DFT results

Calculations on Sr2HfZrO6 (I4/m) with MACE-MPA-0 (machine-learned potential) yield an E_form of -3.47 eV/atom.

Calculations on Ba4ScNbSe8 (C2/m, monoclinic) with DFT (PBE) yield an E_form of -1.62 eV/atom.

With DFT (PBE), we obtain for Pb2HfNbO6 (P4/mmm, tetragonal) an E_form of -2.27 eV/atom.

Calculations on YInAlN3 (P-3m1, trigonal) (ordered, space group P-3m1, 33% unlike pairs) with DFT (PBE) yield an E_form of -0.67 eV/atom.